Calculated properties

Task: estimate the LDA result for Mo2IrNi [Pmmm].
Answer: D(E) averaged from about 0.2 eV below to about 0.2 eV above E_F 0.750 states/eV per atom and mean carrier speed at the Fermi energy 3.778 10⁵ m/s